## a-SiO2 (4.1 Si-CH3/nm²), C atom (in C4H8O; bonded to 3 H and C) of reacted butanal (turned into C5H11O (with CH3 from the slab, on Si)), coverage 0.69 per nm²
r²SCAN on r²SCAN+rVV10 geometries results
remark: one small patch, and a learned potential made the glass; other products may be lower
C Bader charge (ground state): 0.08 e
QTAIM charge of C in the presence of the core hole, including the hole's charge: -1.08 e
ΔN_Bader of the adsorbate (core-hole state minus ground state, overestimates charge transfer): 0.10

## bare α-Al2O3(0001), C atom (in C5H5; bonded to H and 2 C, and to Al of the surface) of reacted ZrCp(NMe2)3 (split into C6H18N3Zr (on Al and O) and C5H5 (on Al)), coverage 0.73 per nm²
r²SCAN on r²SCAN+rVV10 geometries results
remark: other products may be lower
C Bader charge (ground state): -0.48 e
QTAIM charge of C in the presence of the core hole, including the hole's charge: -1.41 e
ΔN_Bader of the adsorbate (core-hole state minus ground state, overestimates charge transfer): 0.15

## F-terminated m-HfO2(-111) (18.3 F nm⁻²), C atom (bonded to 3 H and N; one of 4 alike) of intact adsorbed SiMe2(NMe2)2, coverage 0.76 per nm²
r²SCAN on r²SCAN+rVV10 geometries results
remark: the surface is metastable, as it has a lower form; a bond of the surface opens
C Bader charge (ground state): 0.26 e
QTAIM charge of C in the presence of the core hole, including the hole's charge: -0.78 e
ΔN_Bader of the adsorbate (core-hole state minus ground state, overestimates charge transfer): 0.09
range of initial-state C 1s core-level shifts among like atoms (max − min): 0.29 eV

## Ru(0001) slab with H adatoms in threefold fcc sites at full monolayer coverage, C atom (in C4HF6; bonded to F and 2 C) of reacted hexafluorobutadiene (turned into C4HF6 (with H from the slab, on Ru)), coverage 0.99 per nm²
r²SCAN on r²SCAN+rVV10 geometries results
remark: other products may be lower
C Bader charge (ground state): 0.73 e
QTAIM charge of C in the presence of the core hole, including the hole's charge: -0.50 e
ΔN_Bader of the adsorbate (core-hole state minus ground state, overestimates charge transfer): 0.56

## Mo(110)-(2×1) with 0.5 ML of O in threefold hollow sites, C atom (bonded to O and 2 C, and to Mo of the surface) of intact adsorbed hexafluoroacetylacetone (enol), coverage 0.89 per nm²
r²SCAN on r²SCAN+rVV10 geometries results
remark: at best metastable, as a reacted form is lower
C Bader charge (ground state): 0.28 e
QTAIM charge of C in the presence of the core hole, including the hole's charge: -0.53 e
ΔN_Bader of the adsorbate (core-hole state minus ground state, overestimates charge transfer): 0.62

## clean Ir(111) surface, C atom (bonded to 3 H and C) of intact adsorbed (1,3-cyclohexadiene)(methylcyclopentadienyl)iridium, coverage 0.98 per nm²
r²SCAN on r²SCAN+rVV10 geometries results
remark: partly dissociated, with a bond stretched by over 18%
C Bader charge (ground state): 0.05 e
QTAIM charge of C in the presence of the core hole, including the hole's charge: -1.13 e
ΔN_Bader of the adsorbate (core-hole state minus ground state, overestimates charge transfer): 0.66

## Si(100)-(2×1), with one OH and one H on each dimer, and every OH on the same side of the row, C atom (in C3H9Si; bonded to 3 H and Si; one of 3 alike) of the adsorbed product of the step O-H* + SiMe3(NMe2) → O-SiMe3* + HNMe2, coverage 0.85 per nm²
r²SCAN on r²SCAN+rVV10 geometries results
remark: the product may have lower forms
C Bader charge (ground state): -0.75 e
QTAIM charge of C in the presence of the core hole, including the hole's charge: -1.39 e
ΔN_Bader of the adsorbate (core-hole state minus ground state, overestimates charge transfer): 0.08
range of initial-state C 1s core-level shifts among like atoms (max − min): 0.29 eV